* Hf3Ti2W (Cmmm): r²SCAN (remark: doubtful: the cell and its end members may not have kept one structure) energy of mixing ΔE_mix (reference states: Ti5W and Hf5W, both in space group Cmmm) 44.16 meV atom⁻¹